First-principles data

compound & symmetry & theory & calculated minimum direct energy gap [eV] \\
\hline
Mg$_{5}$HgS$_{3}$Se$_{3}$ & P3m1, #156 & evGW0@r2SCAN & 2.608 \\